DFT results

According to r2SCAN+rVV10, Nb single atom on freestanding graphene with a V6 hole (one C6 ring removed) edged by 6 substitutional O atoms (at the relaxed adatom position) (remark: the spin state depends on the k-mesh) has a Hirshfeld-partitioned spin magnetization on Nb of 3.65 μ_B and a total magnetic moment of 3.27 μ_B.